First-principles data

crystal	space group	system	theory	result
orthorhombic ordered W0.5Mo0.5	Cmmm	-	DFT-LDA	density of states N(E) averaged over approximately E_F ± 0.2 eV 0.551 states/eV per atom; average Fermi velocity 7.582 10⁵ m/s
monoclinic RuCo4Ni2	Cm	-	DFT-LDA	density of states N(E) averaged over approximately E_F ± 0.2 eV 1.417 states/eV per atom; electron spin polarization in an energy window around E_F -20.39 %; maximum local spin moment 1.403 μ_B
tetragonal SmPd2Ga2	I4/mmm	-0.8% uniaxial strain along [100]	DFT (PBE)	density of states N(E) averaged over approximately E_F ± 0.2 eV 1.979 states/eV per atom; electron spin polarization in an energy window around E_F 68.76 %; maximum local spin moment 5.449 μ_B; strain energy E_s 0.140 meV per atom; uniaxial stress (tension positive) -0.223 GPa
Ni2Ge	P63/mmc	-	DFT (PBE)	density of states N(E) averaged over approximately E_F ± 0.2 eV 0.601 states/eV per atom